Simulation summary

crystal, space group, method, refractive index at long wavelengths, electronic permittivity, refractive index at 589 nm, birefringence at long wavelengths, birefringence at 589 nm, Abbe number
HoCsS₂, R3̄m, r2SCAN+rVV10 shifted to the HSE06 gap, 2.17, 4.73, 2.27, 0.051, 0.064, 16